Simulation summary

crystal  system  method  remark  result
glassy aluminum boron silicon zirconium oxide (Al₀.₃₂B₀.₃₁Si₀.₂₅Zr₀.₁₂O₁.₆₈₅)  -  r²SCAN+rVV10  a learned potential made the glass  harmonic heat capacity (500 K) 0.927 J/(g K); harmonic heat capacity (600 K) 0.987 J/(g K)
glassy bismuth lead oxide (Bi₀.₅₈Pb₀.₄₂O₁.₂₉)  -  r²SCAN+rVV10  a learned potential made the glass  density 8.37 g/cm³
glassy HfMgON (33.9 at.% Hf, 6.5 at.% Mg, 30.4 at.% O and 29.2 at.% N)  -  r²SCAN+rVV10  a learned potential made the glass  electronic dielectric constant 5.77; static dielectric constant 27.0
amorphous Ge44Zr31Nb18Si7 oxide  -  r²SCAN+rVV10  a learned potential made the glass  Cahill-Pohl minimum thermal conductivity at 300 K 0.90 W/(m K); Cahill-Pohl minimum thermal conductivity at high temperature 1.0 W/(m K); longitudinal speed of sound 4.87 km/s; transverse speed of sound 2.71 km/s
amorphous GeO2  Cl on O's site, mean over sites  HSE06  this method missed its lab check; a learned potential made the glass; only 2 of 6 sites gave a value  vertical level above valence band (charge 0 to +1) 1.57 eV; vertical level below conduction band (charge 0 to +1) 3.70 eV; vertical level above valence band (charge 0 to -1) 5.48 eV; vertical level below conduction band (charge 0 to -1) -0.21 eV; vertical level above valence band (charge -1 to 0) 1.49 eV; vertical level below conduction band (charge -1 to 0) 3.73 eV
glassy Te-Sb-Se (22 at.% Sb and 19 at.% Se, balance Te)  -  r²SCAN+rVV10  a learned potential made the glass; this method failed its lab check; its conductivities tend to be low  Allen-Feldman thermal conductivity (100 K) 0.150 W/(m K); Allen-Feldman thermal conductivity (150 K) 0.156 W/(m K); Allen-Feldman thermal conductivity (200 K) 0.158 W/(m K); Allen-Feldman thermal conductivity (250 K) 0.159 W/(m K); Allen-Feldman thermal conductivity (400 K) 0.160 W/(m K); Allen-Feldman thermal conductivity (500 K) 0.161 W/(m K)
glassy silicon magnesium strontium oxide (Si₀.₅₃Mg₀.₃₁Sr₀.₁₆O₁.₅₃)  -  r²SCAN+rVV10  a learned potential made the glass  density 3.025 g/cm³; Young's modulus 78.089 GPa; mean coordination of the cations 4.714; mean bond length 1.981 Å; formation energy -3.063 eV/atom
glassy hafnium silicon lanthanum oxide (Hf₀.₆₃Si₀.₂La₀.₁₇O₁.₉₁₅)  -  r²SCAN+rVV10  a learned potential made the glass  density 7.573 g/cm³; Young's modulus 125.063 GPa; mean coordination of the cations 6.119; mean bond length 2.134 Å; formation energy -3.596 eV/atom